Computed values

Fe2BO4 [Fd-3m, no. 227] | r2SCAN+U | maximum on-site magnetic moment: 3.77 μB | magnetization: 1.74 T | Fermi-level spin polarization magnitude: 100 % | E(lowest non-FM order) − E(FM): 31 meV per magnetic atom